compound	case	theory	remark	effective formation energy (against the bulk, stoichiometric crystal at 300 °C) [eV]
adsorbed silicon atom on the Si-terminated surface of (101)-oriented C11b WSi2	ideal cut, lowest-energy termination	GGA-PBEsol	not checked against measurements; this ideal face wouldn't be stable in equilibrium; may not be converged with the cell's size	-0.43